Within DFT (r2SCAN), a Sc-on-Ti substitution in tetragonal perovskite lead(II) titanate (remark: this charge state isn't settled) is found to have a distance from the Sc atom to its nearest neighbour, O (charge +1) of 2.02 Å and a displacement of the Sc atom from the lattice site (charge +1) of 0.13 Å.